The etch step (*O)3Si(OH) + HF(g) + HF(g) → (*O)3SiF + HF(g) + H2O(g) (HF replacing OH, with a second HF as the proton's relay) on α-quartz SiO2(10-10) with 7.6 vicinal silanols per nm² (A$_{cell}$ = 1.31 nm²) was studied in transition-state theory on HSE06-D3(BJ)//r2SCAN+rVV10 with a CCSD(T) cluster correction (remark: r2SCAN+rVV10 missed its lab check on barriers; the products lie above the transition state), where its log10 of the rate constant in s⁻¹ for reaction from the adsorbed state at 25 °C equals -6.9, its log10 of the rate constant in s⁻¹ for reaction from the adsorbed state at 250 °C equals 1.2 and its log10 of the rate constant in s⁻¹ for reaction from the adsorbed state at 600 °C equals 5.5.